Computed values

| crystal | space group | functional | result |
|---|---|---|---|
| MgCdZn$_{2}$O$_{4}$ | Pm | DFT (PBE) | shortest Mg–neighbor distance in the first coordination shell 1.964 Å; longest center-to-vertex distance in the Mg coordination polyhedron 2.036 Å |
| Mg2ZnO3 | C2/m | DFT (PBEsol) | shortest Mg–neighbor distance in the first coordination shell 2.091 Å; longest center-to-vertex distance in the Mg coordination polyhedron 2.115 Å |
| HT-clinoenstatite MgSiO$_{3}$ | - | DFT (PBEsol) | shortest Mg–neighbor distance in the first coordination shell 2.007 Å; longest center-to-vertex distance in the Mg coordination polyhedron 2.288 Å |
| MgHfTa$_{2}$O$_{8}$ | C2 | DFT (PBE) | shortest Mg–neighbor distance in the first coordination shell 2.100 Å; longest center-to-vertex distance in the Mg coordination polyhedron 2.267 Å |
| Mg$_{5}$ZnO$_{6}$ | P2/m | DFT (PBE) | shortest Mg–neighbor distance in the first coordination shell 2.111 Å; longest center-to-vertex distance in the Mg coordination polyhedron 2.137 Å |
| MgSnGe$_{2}$N$_{4}$ | Cm | DFT (r2SCAN) | shortest Mg–neighbor distance in the first coordination shell 2.056 Å; longest center-to-vertex distance in the Mg coordination polyhedron 2.114 Å |
| MgHg3Ge2Se8 | C2 | DFT (PBE) | shortest Mg–neighbor distance in the first coordination shell 2.621 Å; longest center-to-vertex distance in the Mg coordination polyhedron 2.622 Å |
| Mg$_{3}$Be$_{3}$Zn$_{2}$S$_{8}$ | C2/m | DFT (PBE) | shortest Mg–neighbor distance in the first coordination shell 2.447 Å; longest center-to-vertex distance in the Mg coordination polyhedron 2.867 Å |
| MgSnZn$_{2}$O$_{4}$ | C2/m | DFT (r2SCAN) | shortest Mg–neighbor distance in the first coordination shell 2.112 Å; longest center-to-vertex distance in the Mg coordination polyhedron 2.150 Å |
| PbMgSSe | Pm | rev-vdW-DF2 | shortest Mg–neighbor distance in the first coordination shell 2.535 Å |
| Mg$_{2}$ZnCl$_{6}$ | C2/m | PBE+D3(BJ) | shortest Mg–neighbor distance in the first coordination shell 2.497 Å; longest center-to-vertex distance in the Mg coordination polyhedron 2.497 Å |
| Mg$_{2}$Cd$_{2}$Se$_{3}$Te | Cm | DFT (PBE) | shortest Mg–neighbor distance in the first coordination shell 2.593 Å; longest center-to-vertex distance in the Mg coordination polyhedron 2.803 Å |